1. orthorhombic Be15Se17 (Cmm2): r2SCAN+rVV10 calculated E_g 0.67 eV
2. tetragonal Li2ZrI6 (P4_2/mnm): HSEsol calculated E_g 2.09 eV